Calculated properties

La₃SbO₇ [Cmcm] | DFT (r2SCAN) | ⟨V_Bader⟩(La): 18.4 Å^3 | ⟨V_Bader⟩(Sb): 9.1 Å^3 | ⟨V_Bader⟩(O): 14.4 Å^3
Ba₂PaZrO₆ [P4/mmm] | DFT (r2SCAN) | partial DOS of Ba 5d states at EF per eV and Ba atom: 0.086 | partial DOS of Pa 6d states at EF per eV and Pa atom: 0.018 | partial DOS of Pa 5f states at EF per eV and Pa atom: 3.75 | partial DOS of Zr 4d states at EF per eV and Zr atom: 0.26 | partial DOS of O 2p states at EF per eV and O atom: 0.004
KLi₂PSe₄ [I4̄2m] | r²SCAN+rVV10 | potassium electric field gradient (Vzz): 0.089 ×10²¹ V/m² | quadrupole asymmetry parameter for potassium: 0.00 | K quadrupolar coupling magnitude: 0.130 MHz | frequency of the uppermost K NQR line: 0.065 MHz | lithium electric field gradient (Vzz): 0.129 ×10²¹ V/m² | quadrupole asymmetry parameter for lithium: 0.00
CrTe₂ [P6₃mc] | r²SCAN+rVV10 | formation energy from the elements: -0.35 eV per atom
Ba₂BiSe₄ [Pbam] | r²SCAN+rVV10 | total DOS at the Fermi energy calculated with SOC: 0.65 per eV per atom
Sr2CoFeO6 [Cmmm] | r²SCAN+U | minimum cobalt–oxygen bond distance d_min: 1.82 angstrom | minimum iron–oxygen bond distance d_min: 1.85 angstrom | minimum strontium–oxygen bond distance d_min: 2.71 angstrom
CsNa2BO3 [Pmmn] | DFT (r2SCAN) | ⟨V_Bader⟩(Cs): 30.9 Å^3 | ⟨V_Bader⟩(Na): 8.2 Å^3 | ⟨V_Bader⟩(B): 1.6 Å^3 | ⟨V_Bader⟩(O): 17.2 Å^3
MnTi₂Se₆ [C2/m] | r²SCAN+rVV10 (remark: metallic, and in good metals electrons carry most of the heat) | K/G: 1.66 | longitudinal acoustic velocity: 3.44 km/s | transverse elastic wave velocity vt: 1.99 km/s | average sound velocity: 2.21 km/s | Debye temperature (ΘD): 235 K | minimum lattice thermal conductivity κ_min: 0.53 W/m-K
Ho₂Fe₂Si₂C [C2/m] | DFT (r2SCAN) | N(EF): 0.34 per eV per atom
Li5BrO6 [C2/m] | DFT (r2SCAN) | non-SOC r2SCAN band gap: 2.07 eV
Ca₂LaRh₂ [Immm] | DFT (r2SCAN) | real part of the relative permittivity at 633 nm: 5.1 | ε″(633 nm): 18
RbClO₂ [Cmcm] | DFT (r2SCAN) | ⟨V_Bader⟩(Rb): 26.3 Å^3 | ⟨V_Bader⟩(Cl): 20.8 Å^3 | ⟨V_Bader⟩(O): 16.5 Å^3
Re₂O₄Cl₅ [P1] | hybrid DFT (HSE06) | calculated Eg: 2.23 eV
RbPaOBr₄ [C2/m] | r²SCAN+rVV10 shifted to the HSE06 gap | refractive index for 589 nm light polarised parallel to the b-axis: 1.84 | refractive index nearly perpendicular to (100) at a wavelength of 589 nm: 1.95 | n(589 nm) at 5° from c: 1.99
Al₃RhS₆ [R3̄] | DFT (r2SCAN) | V/N: 17.5 Å^3/atom
PbCu₃TeO₇ [Pnma] | r²SCAN shifted to the HSE06 gap | direct absorption onset at α = 1 μm⁻¹: 3.02 eV | calculated energy difference ΔE (absorption onset minus band gap): 0.34 eV | direct absorption onset at α = 10 μm⁻¹: 3.40 eV | direct absorption coefficient at 589 nm: 0.00 per μm | ideal PCE at 0.5 μm absorber thickness (direct transitions only): 4.3 %